Ca₂Rh₃Sb (space group R3̄m)
functional: r2SCAN
magnetic moment: 0.0 μB/atom

TiFe₃ (space group Fm3̄m)
functional: r2SCAN
magnetic moment: 1.4 μB/atom